First-principles data

With r²SCAN+rVV10, we obtain for C5H3NOS (space group P21/c) a bulk over shear modulus of 2.18, a longitudinal sound speed of 3.63 km/s, a transverse sound speed of 1.94 km/s, a mean sound speed of 2.16 km/s, a Debye temperature of 280 K and a minimum lattice thermal conductivity of 0.79 W/(m K). With r2SCAN, we obtain for MgMnSn (space group P4/nmm) (remark: metallic, and in good metals electrons carry most of the heat) a bulk over shear modulus of 1.82, a longitudinal sound speed of 4.24 km/s, a transverse sound speed of 2.39 km/s, a mean sound speed of 2.66 km/s, a Debye temperature of 287 K and a minimum lattice thermal conductivity of 0.66 W/(m K). With r2SCAN, we obtain for LiErO2 (space group I41/amd) a bulk over shear modulus of 1.88, a longitudinal sound speed of 5.28 km/s, a transverse sound speed of 2.95 km/s, a mean sound speed of 3.28 km/s, a Debye temperature of 424 K and a minimum lattice thermal conductivity of 1.2 W/(m K). Calculations on Ba3Zn4Si2 (space group C2/m) with r2SCAN (remark: metallic, and in good metals electrons carry most of the heat) yield a bulk over shear modulus of 1.68, a longitudinal sound speed of 3.88 km/s, a transverse sound speed of 2.24 km/s, a mean sound speed of 2.49 km/s, a Debye temperature of 246 K and a minimum lattice thermal conductivity of 0.51 W/(m K). With r²SCAN+rVV10, we obtain for C7H12O2 (space group P21) a bulk over shear modulus of 1.95, a longitudinal sound speed of 3.94 km/s, a transverse sound speed of 2.18 km/s, a mean sound speed of 2.42 km/s, a Debye temperature of 360 K and a minimum lattice thermal conductivity of 1.1 W/(m K). With r2SCAN, we obtain for ScHf4N5 (space group I4/m) (remark: metallic, and in good metals electrons carry most of the heat) a bulk over shear modulus of 1.51, a longitudinal sound speed of 6.52 km/s, a transverse sound speed of 3.86 km/s, a mean sound speed of 4.28 km/s, a Debye temperature of 564 K and a minimum lattice thermal conductivity of 1.6 W/(m K). With r²SCAN+U, we obtain for double perovskite Ba2CoMoO6 a bulk over shear modulus of 2.05, a longitudinal sound speed of 5.94 km/s, a transverse sound speed of 3.23 km/s, a mean sound speed of 3.60 km/s, a Debye temperature of 452 K and a minimum lattice thermal conductivity of 1.2 W/(m K). With r2SCAN, we obtain for La4Pd3Cu (space group Pmm2) (remark: metallic, and in good metals electrons carry most of the heat) a bulk over shear modulus of 4.56, a longitudinal sound speed of 3.29 km/s, a transverse sound speed of 1.36 km/s, a mean sound speed of 1.54 km/s, a Debye temperature of 155 K and a minimum lattice thermal conductivity of 0.38 W/(m K). With r2SCAN, we obtain for Ni5Ga6 (space group Immm) (remark: metallic, and in good metals electrons carry most of the heat) a bulk over shear modulus of 2.57, a longitudinal sound speed of 5.31 km/s, a transverse sound speed of 2.69 km/s, a mean sound speed of 3.01 km/s, a Debye temperature of 385 K and a minimum lattice thermal conductivity of 1.1 W/(m K). With r2SCAN, we obtain for VSiSb (space group P4/nmm) (remark: metallic, and in good metals electrons carry most of the heat) a bulk over shear modulus of 1.20, a longitudinal sound speed of 6.53 km/s, a transverse sound speed of 4.10 km/s, a mean sound speed of 4.51 km/s, a Debye temperature of 530 K and a minimum lattice thermal conductivity of 1.3 W/(m K). With r2SCAN, we obtain for LaCuAu4Ga2 (space group R-3m) (remark: metallic, and in good metals electrons carry most of the heat) a bulk over shear modulus of 3.84, a longitudinal sound speed of 3.38 km/s, a transverse sound speed of 1.49 km/s, a mean sound speed of 1.68 km/s, a Debye temperature of 187 K and a minimum lattice thermal conductivity of 0.50 W/(m K). With r2SCAN, we obtain for Ti4CoGa3 (space group P4/mmm) (remark: metallic, and in good metals electrons carry most of the heat) a bulk over shear modulus of 1.97, a longitudinal sound speed of 5.85 km/s, a transverse sound speed of 3.22 km/s, a mean sound speed of 3.59 km/s, a Debye temperature of 434 K and a minimum lattice thermal conductivity of 1.1 W/(m K).